bare Cu(111), reaction [C5H7O2]* + Ta(NMe2)5 → NMe2* + [C5H7O2]Ta(NMe2)4* (Ta(NMe2)5 = pentakis(dimethylamido)tantalum) at a full inhibitor layer of acetylacetone (enol) (bound by Hacac → C5H7O2* + ½ H2; 2.7 per nm²), 1.48 nm² cell, gas at 10 Pa
functional: transition-state theory on rev-vdW-DF2//r²SCAN+rVV10
remark: not checked against measurements; from a constrained structure, not a true saddle; with estimated vibrations
log10 of the rate constant of the reaction from the adsorbed state in s⁻¹ (250 °C): -0.3

OH-terminated amorphous HfO$_2$ (6.7 OH nm⁻²), reaction APTES → Si(OEt)2(C3H8N)* + OEt* (with further changes of bonds; APTES = (3-aminopropyl)triethoxysilane), 1.19 nm² cell, gas at 10 Pa
functional: transition-state theory on ωB97M-V//r²SCAN+rVV10
remark: r2SCAN+rVV10 missed its lab check on sticking probabilities; a lower path may exist; one patch of a glass that a learned potential made
log10 of the rate constant of the reaction from the adsorbed state in s⁻¹ (250 °C): 2.9

OH-terminated amorphous Al$_2$O$_3$ (7.2 OH nm⁻²), reaction MoCl5 → MoCl4* + Cl* at a full inhibitor layer of benzotriazole (bound by benzotriazole + OH* → C6H4N3* + H2O; 3.6 per nm²), 1.11 nm² cell, gas at 10 Pa
functional: transition-state theory on rev-vdW-DF2//r²SCAN+rVV10
remark: not checked against measurements; a structure isn't fully relaxed; from a constrained structure, not a true saddle; one patch of a glass that a learned potential made; the slab has a lower form; the top may be a constrained point on the way into the layer; with estimated vibrations
log10 of the rate constant of the reaction from the adsorbed state in s⁻¹ (400 °C): -16.9

bare Mo(110), reaction [C4H10O3P]* + Mo(PhEt)2 → [C4H10O3P]Mo(PhEt)* + PhEt (Mo(PhEt)2 = bis(ethylbenzene)molybdenum) at a full inhibitor layer of butylphosphonic acid (bound by BuPO3H2 → PC4H10O3* + ½ H2; 5.9 per nm²), less one molecule per cell,, 1.54 nm² cell, gas at 10 Pa
functional: transition-state theory on optB88-vdW//r²SCAN+rVV10
remark: not checked against measurements; from a constrained structure, not a true saddle; its electronic state is in doubt; the reference layer relaxed to a lower form; with estimated vibrations
log10 of the rate constant of the reaction from the adsorbed state in s⁻¹ (250 °C): -35.7

OH-terminated amorphous SiO$_2$ (4.1 OH nm⁻²), reaction [C4H7O2]* + HfCp(NMe2)3 → NMe2* + [C4H7O2]Hf(C5H5)(NMe2)2 (HfCp(NMe2)3 = (cyclopentadienyl)tris(dimethylamido)hafnium) at a full inhibitor layer of butanoic acid (bound by nPrCOOH + OH* → C4H7O2* + H2O; 3.4 per nm²), 1.45 nm² cell, gas at 10 Pa
functional: transition-state theory on optB88-vdW//r²SCAN+rVV10
remark: not checked against measurements; from a constrained structure, not a true saddle; one patch of a glass that a learned potential made; the slab has a lower form; with estimated vibrations
log10 of the rate constant of the reaction from the adsorbed state in s⁻¹ (250 °C): -11.0

clean (110) facet of W, reaction HfI4 → HfI3* + I* at a full inhibitor layer of butanal (bound by butanal → C4H7O* + ½ H2; 4.0 per nm²), 1.48 nm² cell, gas at 10 Pa
functional: transition-state theory on rev-vdW-DF2//r²SCAN+rVV10
remark: not checked against measurements; from a constrained structure, not a true saddle; the inhibitors move aside, over an unknown barrier; with estimated vibrations
log10 of the rate constant of the reaction from the adsorbed state in s⁻¹ (250 °C): -6.9

a-Si$_3$N$_4$ with an areal density of 4.3 per nm² for NH$_2$ and 4.3 per nm² for NH, reaction N-H* + Ru(PhEt)(Et-chd) → N-Ru(PhEt)(Et-chd·H)* (Ru(PhEt)(Et-chd) = (1-ethyl-1,4-cyclohexadiene)(ethylbenzene)ruthenium), 1.16 nm² cell, gas at 10 Pa
functional: transition-state theory on ωB97M-V//r²SCAN+rVV10
remark: r2SCAN+rVV10 missed its lab check on sticking probabilities; a lower path may exist; crowded by its periodic images; its edge-sharing tetrahedra may be unusually reactive; one patch of a glass that a learned potential made; the slab has a lower form; with estimated vibrations
log10 of the rate constant of the reaction from the adsorbed state in s⁻¹ (250 °C): -9.0

OH-terminated amorphous Ta$_2$O$_5$ (4.7 OH nm⁻²), reaction HfCp(NMe2)3 → Hf(C5H5)(NMe2)2* + NMe2* (HfCp(NMe2)3 = (cyclopentadienyl)tris(dimethylamido)hafnium), 1.27 nm² cell, gas at 10 Pa
functional: transition-state theory on rev-vdW-DF2//r²SCAN+rVV10
remark: this method missed its lab check on sticking probabilities; one patch of a glass that a learned potential made; the slab has a lower form; with estimated vibrations
log10 of the rate constant of the reaction from the adsorbed state in s⁻¹ (250 °C): 10.1

clean (111) facet of Pt, reaction Ru(tmm)(CO)3 → Ru(tmm)(CO)2* + CO* (Ru(tmm)(CO)3 = tricarbonyl(trimethylenemethane)ruthenium) at a full inhibitor layer of ethanol (bound by EtOH → C2H5O* + ½ H2; 4.2 per nm²), 1.67 nm² cell, gas at 10 Pa
functional: transition-state theory on rev-vdW-DF2//r²SCAN+rVV10
remark: not checked against measurements; from a constrained structure, not a true saddle; the reference layer relaxed to a lower form; the top may be a constrained point on the way into the layer; with estimated vibrations
log10 of the rate constant of the reaction from the adsorbed state in s⁻¹ (250 °C): -9.9

hydroxylated m-ZrO$_2$(-111) with 4.5 bridging OH/nm², reaction C6H11* + H2O → C6H12O + H* at a full inhibitor layer of 3-hexyne (bound by hexyne + H* → C6H11*; 3.0 per nm²), 1.33 nm² cell, gas at 10 Pa
functional: transition-state theory on rev-vdW-DF2//r²SCAN+rVV10
remark: r2SCAN+rVV10 missed its lab check on layers' densities and losses; a higher saddle may lie on the way; with estimated vibrations
log10 of the rate constant of the reaction from the adsorbed state in s⁻¹ (250 °C): -12.0

clean (0001) facet of Ru, reaction [C2H3O2]* + Ru(C6H6)(chd) → [C2H3O2]Ru(C6H6)* + chd (Ru(C6H6)(chd) = (benzene)(1,3-cyclohexadiene)ruthenium) at a full inhibitor layer of acetic acid (bound by AcOH → C2H3O2* + ½ H2; 7.6 per nm²), less one molecule per cell,, 1.57 nm² cell, gas at 10 Pa
functional: transition-state theory on rev-vdW-DF2//r²SCAN+rVV10
remark: not checked against measurements; from a constrained structure, not a true saddle; with estimated vibrations
log10 of the rate constant of the reaction from the adsorbed state in s⁻¹ (250 °C): -13.9

clean (100) surface of TiN, reaction Ru(tmm)(CO)3 → Ru(tmm)(CO)2* + CO* (Ru(tmm)(CO)3 = tricarbonyl(trimethylenemethane)ruthenium) at a full inhibitor layer of butyltrihydroxysilane (bound by Si(nBu)(OH)3 → SiC4H11O3* + ½ H2; 5.6 per nm²), 1.78 nm² cell, gas at 10 Pa
functional: transition-state theory on optB88-vdW//r²SCAN+rVV10
remark: not checked against measurements; a surface atom is drawn up, over an unknown barrier; from a constrained structure, not a true saddle; its electronic state is in doubt; with estimated vibrations
log10 of the rate constant of the reaction from the adsorbed state in s⁻¹ (250 °C): -85.1

Si(100) (2×1) reconstructed surface with every dimer atom capped by one H, reaction Si-H* + MoCl5 → Si-Cl* + MoHCl4 at a full inhibitor layer of butylphosphonic acid (bound by BuPO3H2 + H* → PC4H10O3* + H2; 5.1 per nm²), less one molecule per cell,, 1.18 nm² cell, gas at 10 Pa
functional: transition-state theory on HSE06-D3(BJ)//r²SCAN+rVV10
remark: not checked against measurements; a structure isn't fully relaxed; from a constrained structure, not a true saddle; its electronic state is in doubt; with estimated vibrations
log10 of the rate constant of the reaction from the adsorbed state in s⁻¹ (400 °C): -2.3

OH-covered Cu$_2$O(100) (5.6 bridging OH per nm²), a model for native Cu oxide, reaction SiMe3(NMe2) → SiMe3* + NMe2* (with further changes of bonds; SiMe3(NMe2) = (dimethylamino)trimethylsilane), 1.43 nm² cell, gas at 10 Pa
functional: transition-state theory on optB88-vdW//r²SCAN+rVV10
remark: r2SCAN+rVV10 missed its lab check on sticking probabilities; with estimated vibrations
log10 of the rate constant of the reaction from the adsorbed state in s⁻¹ (250 °C): -3.7